Calculated properties

crystal & symmetry & measured & functional & ΔE$_f$ [eV per atom] \\
\hline
AlCo$_5$Li$_2$O$_8$ & Immm, orthorhombic & - & r²SCAN+U & -1.75 \\
Bi$_2$MgNi$_2$Zr & Pmn2$_1$, orthorhombic & - & r²SCAN+rVV10 & -0.40 \\
HgRhSr$_2$ & Fm$\bar{3}$m, cubic & - & PBEsol & -0.26 \\
GaNi$_2$SbZr$_2$ & P$\bar{4}$m2, tetragonal & - & r²SCAN+rVV10 & -0.78 \\
Ge$_2$PtSr$_2$Zn & P$\bar{6}$m2, hexagonal & - & PBEsol & -0.67 \\
BeB2 & P6/mmm & BeB2 (phase not stated): formation enthalpy = -15.5 kcal/mol, or -0.224 eV/atom (298 K) & r2SCAN & 0.15 \\
MoS3 & P-1 & MoS3 (phase not stated): formation enthalpy = -61 kcal/mol (298 K) & r²SCAN+rVV10 & -0.48 \\
Ag$_4$InLa & F$\bar{4}$3m, cubic & - & PBE & -0.28 \\
B19 NbPt & - & - & r2SCAN & -0.69 \\
Br$_2$La$_2$Si & P2$_1$/m, monoclinic & - & PBEsol & -1.45 \\
MgTiNi2Bi2 & I-42d & - & r²SCAN+rVV10 & -0.33 \\
BCV$_2$ & Cmcm, orthorhombic & - & r2SCAN & -0.72 \\
TaBe3B & Pm-3m & - & r2SCAN & 0.43 \\
F$_7$Li$_9$P$_2$Zn$_2$ & Imm2, orthorhombic & - & r2SCAN & -2.36 \\
pyrite-type nickel diphosphide & - & NiP2 (C2/c): formation enthalpy = -40 kcal/mol, or -0.578 eV/atom (298 K) & r²SCAN+rVV10 & -0.45 \\
BaCa2Au4Bi & Pmmm & - & r2SCAN & -0.79 \\
thallium pyrovanadate & R$\bar{3}$m, rhombohedral & - & r²SCAN+rVV10 & -1.80 \\
Br$_{12}$CdF$_{48}$Rb$_{10}$ & P422, tetragonal & - & r²SCAN+rVV10 & -1.71 \\
Cs$_2$Se$_2$ & Immm, orthorhombic & - & PBEsol & -0.96 \\
Ta3Be2 & P4/mbm & - & r2SCAN & -0.20 \\
BaNbO$_6$Ta & P$\bar{6}$, hexagonal & - & PBEsol & -2.99 \\
B$_2$Gd$_3$N$_3$Rh$_2$ & I4/mmm, tetragonal & - & r2SCAN & -1.35 \\
CdLi$_2$Mg & F$\bar{4}$3m, cubic & - & r2SCAN & -0.18 \\
Ho$_2$S$_2$Se & Immm, orthorhombic & - & r²SCAN+rVV10 & -2.34 \\